DFT results

W(CO)6 adsorbed on hydroxylated monoclinic HfO2(-111), with 2.3 terminal OH, 2.3 bridging OH and 2.3 H2O per nm², coverage 0.76 per nm², intact by r²SCAN+rVV10 -> energy cost of deforming the surface to its adsorbed geometry 0.06 eV, adsorbate deformation energy 0.03 eV, interaction energy between the deformed adsorbate and the deformed surface -0.77 eV, nonlocal correlation contribution to the adsorption energy (dispersion) -0.42 eV
wurtzite AlN [P63mc, hexagonal], Re_Al defect, 300 K, defect conc. 1E20/cm3, q = +2, 2 unpaired e⁻, relaxation-time approx., excl. free-carrier scattering by PBEsol (partly with r²SCAN force constants) + T-matrix and Boltzmann transport (remark: the same calculation in r2SCAN missed its lab check on dopants that give free carriers; the defect's scattering is probably a little low; leaves out scattering by the defect's spin or reorientation) -> frequency below which phonons contribute 50% of κ_L 6.6 THz, phonon mean free path ℓ at which the normalised accumulated κ is 50% 42 nm
polar orthorhombic (Pca21) Hf0.5Zr0.5O2 with Ce on 18.8% of the cation sites, stress-free, one quasi-random Hf13Zr13Ce6O64 cell, uniform polarization reversal with oxygen crossing the cation planes, through Pbcm by r²SCAN+rVV10 -> mean anion–cation relative displacement 0.785 Å, effective anion charge averaged over the switching path -2.04 e
cubic GaP, V_P defect, charge +2, spin 1/2, about C3v symmetry, nucleus: P with 4 Ga at 2.35 to 2.36 Å, 5.77 Å from the atom with the most spin, mean of 3 alike by HSE06 (remark: this charge is never the stable one; the isotropic part lacks core polarization) -> smallest-magnitude principal value of the ³¹P hyperfine tensor 5.62 MHz, ³¹P principal hyperfine coupling constant (intermediate in magnitude) 5.76 MHz, largest-magnitude eigenvalue of A(³¹P) 13.3 MHz